{"formula": "orthorhombic NdOCl", "sg": "Cmme", "xc": "HSE", "total magnetic moment per atom [μB per atom]": 0.0}
{"formula": "hexagonal V3ReS4Se4", "sg": "P-6m2", "xc": "GGA-PBE", "total magnetic moment per atom [μB per atom]": 0.2}